When the reaction O-H* + MoF6 → O-MoF5* + HF on methylated amorphous SiO2 with 2.8 Si-CH3/nm² and 1.4 OH/nm² (model of SiOCH) (1.45 nm² cell) is calculated with HSE06-D3(BJ)//r2SCAN+rVV10 (remark: r2SCAN+rVV10 missed its lab check on barriers; one patch of a glass that a learned potential made; the slab may have a lower form), the E_TS − E_IS, with the adsorbed state as initial state (IS) is 0.99 eV and the transition-state energy relative to the separated reactants is 0.43 eV.

When the reaction Si2H6(g) + H* → SiH3* + SiH4(g) (exchange with a surface group; the molecule's Si atom gives one of its own H atoms to the leaving group, and takes the surface's) at a surface Si atom on H-terminated Si(001)-(2×1) (2.36 nm² cell) is calculated with RPBE//r2SCAN+rVV10 (remark: not checked against measurements), the surface reaction barrier from the adsorbed reactant, E_act is 1.55 eV, the transition-state energy relative to the separated reactants is 1.94 eV, the reverse activation energy from the adsorbed products is 1.86 eV and the overall barrier height, largest energy difference between any state and a later, higher one, counting desorption is 1.94 eV.